Nb1 O8 Ti3 (Immm, #71), -1.5% biaxial strain parallel to (001), zero out-of-plane strain by GFN1-xTB (tight binding) → E(ε) − E(0) 4.865 meV/atom, mean in-plane stress σ_∥ (positive = tensile) -6.002 GPa
Co1 Cu1 Pt1 (P3m1, #156), +4.5% (0001) biaxial strain by EAM (force field) → E(ε) − E(0) 42.98 meV/atom, mean in-plane stress σ_∥ (positive = tensile) 11.53 GPa
HgZnSTe (R3m), +1.5% uniaxial strain along [11-20] by Stillinger-Weber (force field) → E(ε) − E(0) 1.070 meV/atom, uniaxial stress (tension positive) 0.847 GPa
BrF3 (Cmc21), +1% biaxial strain in the (001) plane, other dimensions held by MACE-MPA-0+D3(BJ) (machine-learned potential) → E(ε) − E(0) 0.205 meV/atom, mean in-plane stress σ_∥ (positive = tensile) 0.181 GPa